Calculated properties

- YAl3N4 (Cm), Pd on Y's site, an ordered alloy: G0W0@r2SCAN + r2SCAN relaxation energies (remark: less sure for a partly filled d or f shell; a charge may not be stable; an unsure finite-size correction; the carriers may be the host's own; the host's gap may be too narrow; not converged with the cell's size; not checked against measurements) ε(3+/2+) − E_v 0.11 eV
- zinc blende SiGe, V_Si–B_Si pair, ordered alloy, total magnetic moment 2 μB for q = -1 and 1 μB for q = -2: hybrid DFT (HSE06) (remark: the spin is unsure; the pair isn't bound at some charges) ε(−/2−) − E_v 0.82 eV, E_c − ε(−/2−) 0.27 eV
- alpha-quartz SiO2 (P3221), C on Si's site next to Sn on Si's site, in its lowest form at each charge: DD-r2SCAN (remark: its two charges lie on unlike sites or axes; not checked against measurements) ε(+/0) − E_v 2.66 eV, dε(+1/0)/dP, referenced to the VBM -86 meV/GPa, rate of change with pressure of E_C − E_T for the (+1/0) level 215 meV/GPa
- α-Al2O3, Y_Al–C_Al pair, lowest formation energy configuration for each q: DD-r2SCAN (remark: not checked against measurements) ε(+/0) − E_v 5.59 eV, dε(+1/0)/dP, referenced to the VBM -10 meV/GPa, rate of change with pressure of E_C − E_T for the (+1/0) level 60 meV/GPa
- GaN, N_i–Sn_Ga pair, lowest formation energy configuration for each q: DFT (r2SCAN) (remark: the pair may not be bound; not checked against measurements) ε(2+/+) − E_v 0.81 eV, dε(+2/+1)/dP, referenced to the VBM -10 meV/GPa, rate of change with pressure of E_C − E_T for the (+2/+1) level 45 meV/GPa
- rhombohedral AlLaO3 (R-3c), Pt_La defect: DD-RSH-CAM (remark: spin-orbit coupling matters here, and is left out; less sure for a partly filled d or f shell; r2SCAN misplaces the host's 4f levels; the host's gap may be too wide) ε(3+/+) − E_v 1.51 eV, E_c − ε(3+/+) 4.90 eV, ε(+/0) − E_v 2.04 eV, E_c − ε(+/0) 4.38 eV, ε(0/−) − E_v 3.21 eV, E_c − ε(0/−) 3.20 eV
- ferroelectric NbLiO3, Re_Nb defect: hybrid DFT (HSE06) (remark: spin-orbit coupling matters here, and is left out; less sure for a partly filled d or f shell; the carriers may be the host's own; a charge may not be stable; the host's gap is unsure) ε(−/4−) − E_v 4.80 eV, E_c − ε(−/4−) 0.33 eV
- Si, Te_Si–Al_Si pair, lowest formation energy configuration for each q: DFT (r2SCAN) ε(+/0) − E_v 0.72 eV, dε(+1/0)/dP, referenced to the VBM -9 meV/GPa, rate of change with pressure of E_C − E_T for the (+1/0) level -8 meV/GPa
- Al3GaP4 (P-43m), As_Ga defect, ordered phase of the alloy: r2SCAN with HSE06 band edges ε(2+/+) − E_v 0.80 eV, E_c − ε(2+/+) 1.51 eV, ε(+/0) − E_v 1.30 eV, E_c − ε(+/0) 1.01 eV
- baddeleyite-type HfO2, F_O–Ba_Hf pair, on O bonded to 3 Hf at 2.08 Å on average, magnetization 1 μB per cell at charge +2 and 0 μB per cell at charge +1: DFT (r2SCAN) (remark: one charge would lose its carrier to a band; the host itself traps this carrier about as well; this method missed its lab check) ε(2+/+) − E_v -0.10 eV, E_c − ε(2+/+) 4.68 eV
- diamond-cubic Ge (Fd-3m), Hg on Ge's site, in its lowest form at each charge: DD-r2SCAN ε(−/2−) − E_v 0.30 eV, dε(-1/-2)/dP, referenced to the VBM 10 meV/GPa, rate of change with pressure of E_C − E_T for the (-1/-2) level 38 meV/GPa [measured: Ge (Fd-3m): defect level above the valence band 0.23 eV (for Hg, double acceptor, second level)]
- Al4Sb3As (P-43m), Ir_Al defect, ordered phase of the alloy: r2SCAN+rVV10 with HSE06 band edges (remark: spin-orbit coupling matters here, and is left out; less sure for a partly filled d or f shell; a lower state may be missing) ε(+/0) − E_v 0.53 eV, E_c − ε(+/0) 0.90 eV, ε(0/−) − E_v 1.16 eV, E_c − ε(0/−) 0.26 eV